First-principles data

crystal; method; energy change in the hop [eV]; migration barrier [eV]
single Ge diffusion step at +4.0% strain across the O–C–O unit, with C in place of Si(IV), at the SiO2-on-Si(110) boundary (structural model A, around site 12, 131° and 129° Si–O–Si bridges); r2SCAN (VASP, on a learned potential's structure); 0.0592; 2.77